Calculated properties

When LiPaI₆ [C2, #5] is calculated with r2SCAN+rVV10, the formation energy is -1.1 eV/atom.